Computed values

PET-OMat-S (machine-learned potential) run on SnSi₇ (#146), 3 GPa finished: minimum optical phonon frequency ω_min at the Γ point (imaginary modes negative) = 72.91 cm-1
MACE-MPA-0 (machine-learned potential) run on ZnSc₂SiO₆ (#87) finished: minimum optical phonon frequency ω_min at the Γ point (imaginary modes negative) = -306.0 cm-1